At the r²SCAN+rVV10 level, W(NtBu)2(NMe2)2 adsorbed on bare Si(100), with buckled dimers (p(2×2)) (coverage 0.42 per nm², intact) (remark: the gap nearly closes, so it's sensitive to the cell and method) shows a vacuum level shift ΔE_vac due to adsorption of -1.18 eV and an absolute Hirshfeld spin moment of the adsorbate of 0.89 μB.